DFT results

| compound | symmetry | system | theory | remark | result |
|---|---|---|---|---|---|
| Sn6STe5 | C2/m | on the lattice of Pb6STe5 | PBEsol | - | mean distance to the nearest neighbour 3.122 Å; mean distance from the Sn site to its 6 nearest neighbours 3.178 Å |
| Hf8In | I4/mmm | - | LDA | doubtful: it includes the strain energy of another functional's geometry | formation energy 0.0 eV/atom |